First-principles data

PBEsol gives the band of the bend of OH bonded to Sn (mixed with the bend of OH bonded to Si; one mode per cell) at the reacting site after the step Sn-O-H* + HfCl4 → Sn-O-HfCl3* + HCl (earlier: SnCl4 binds at O-H and loses Cl as HCl, then H2O replaces the grafted group's Cl with OH, releasing HCl (three times)) on SiO$_{2}$(101) (α-cristobalite, 4.9 single silanols/nm²) (1.6 nm² supercell) (remark: such values missed their lab check in r2SCAN+rVV10; the product may have lower forms) a harmonic vibrational frequency of 888 1/cm.